Calculated properties

cubic F3GaV (Pm-3m) by r²SCAN+U => CBM effective mass 0.52 mₑ
triclinic C7H4FeN3O2S2 (P-1) by r²SCAN+rVV10 => CBM effective mass 45.00 mₑ
SrCa2Te3 (Immm) by r²SCAN+rVV10 => CBM effective mass 0.37 mₑ
K2CaYbSb2 (P-4m2) by r²SCAN+rVV10 => CBM effective mass 0.67 mₑ
monoclinic Ba2NdO6Ru (C2/m) by r²SCAN => CBM effective mass 0.88 mₑ
monoclinic Ca2IrLi3O6 (C2/m) by r²SCAN => CBM effective mass 8.40 mₑ
monoclinic CrKP2S4Se3 (C2) by r²SCAN+rVV10 => CBM effective mass 3.50 mₑ
Li2CaSnBr6 (R3) by r²SCAN+rVV10 => CBM effective mass 1.20 mₑ
cubic CrF3 (Fd-3m) by r²SCAN+U => CBM effective mass 9.60 mₑ
tetragonal AlBeInS4 (I-4) by r²SCAN => CBM effective mass 0.31 mₑ
orthorhombic HMg2NaO7Se2 (Pnma) by r²SCAN => CBM effective mass 2.00 mₑ
Tl3YI6 (C2) by r²SCAN+rVV10 => CBM effective mass 0.64 mₑ
monoclinic Hf3O8Sn (P2) by r²SCAN => CBM effective mass 1.10 mₑ
trigonal Br6ClSTi3 (P3m1) by r²SCAN+U+rVV10 => CBM effective mass 7.30 mₑ
rhombohedral InO13Pb4Sb3 (R3m) by r²SCAN => CBM effective mass 0.32 mₑ
Na2Y2O(BO3)2 (P21/c) by r²SCAN => CBM effective mass 0.66 mₑ
cubic In2O7V2 (Fd-3m) by r²SCAN+U => CBM effective mass 0.68 mₑ
RaNiF4 (Cmc21) by r²SCAN+U => CBM effective mass 11.00 mₑ
monoclinic Cu2F6Pb (C2/m) by r²SCAN => CBM effective mass 25.00 mₑ
triclinic C15H10BrFO3S (P-1) by r²SCAN+rVV10 => CBM effective mass 6.90 mₑ
orthorhombic K3O3Tc (Cmcm) by r²SCAN => CBM effective mass 17.00 mₑ
hexagonal perovskite BaLa4O15Ti4 by r²SCAN => CBM effective mass 2.90 mₑ
monoclinic CeCr2K3O8 (Cm) by r²SCAN+U => CBM effective mass 4.60 mₑ
trigonal IKO6Ru (P312) by r²SCAN => CBM effective mass 20.00 mₑ
monoclinic CsF4HgLi (P2_1/m) by r²SCAN => CBM effective mass 0.70 mₑ
KDy(C2O4)(SO4)·H2O (P21/c) by r²SCAN+rVV10 => CBM effective mass 3.80 mₑ
CaMn2O4 (P-1) by r²SCAN+U => CBM effective mass 1.50 mₑ
rhombohedral GaMgNaO12S3 (R3c) by r²SCAN => CBM effective mass 0.53 mₑ
monoclinic AsBr2PSr4 (P2/m) by r²SCAN+rVV10 => CBM effective mass 0.45 mₑ
Nd7O5(SeO3)4Cl3 (P-1) by r²SCAN => CBM effective mass 5.60 mₑ
monoclinic Br8Fe2Os (C2/m) by r²SCAN+U+rVV10 => CBM effective mass 5.70 mₑ
orthorhombic BBa4Mn3O10 (Amm2) by r²SCAN+U => CBM effective mass 0.69 mₑ